Calculated properties

Ag<sub>4</sub>Cu<sub>3</sub>Pd<sub>3</sub> (Cmmm, no. 65) | SevenNet-0 (machine-learned potential) | bulk modulus: 121 GPa
V<sub>2</sub>ZrCrN<sub>4</sub> (Pmmm, no. 47) | r2SCAN | bulk modulus: 232 GPa
Ag2CuInSe4 (I-42m) | PBEsol | bulk modulus: 55 GPa
Cu<sub>4</sub>Ge (I4/m, no. 87) | PET-OMAD-S (machine-learned potential) | bulk modulus: 131 GPa
Ta2Nb2As7P (P1) | PBEsol | bulk modulus: 146 GPa
Cd<sub>2</sub>Si<sub>2</sub>P<sub>3</sub>As (C2, no. 5) | PET-MAD-S 1.6 (machine-learned potential) | bulk modulus: 74 GPa
Sc6GeTe5 (C2/m) | PBEsol | bulk modulus: 69 GPa
Rh<sub>4</sub>Al<sub>9</sub>In<sub>3</sub> (P1, no. 1) | PET-OMat-S (machine-learned potential) | bulk modulus: 109 GPa
RuNbO<sub>4</sub> (I4<sub>1</sub>md, no. 109) | SevenNet-l3i5 (machine-learned potential) | bulk modulus: 226 GPa
Mg<sub>3</sub>CdAsSe<sub>2</sub>I (P1, no. 1) | PET-OMat-S (machine-learned potential) | bulk modulus: 35 GPa
CdZn<sub>2</sub>HgSTe<sub>3</sub> (Amm2, no. 38) | Stillinger-Weber (force field) | bulk modulus: 57 GPa
Ti<sub>4</sub>TaAl<sub>5</sub> (P4/mmm, no. 123) | PBEsol | bulk modulus: 129 GPa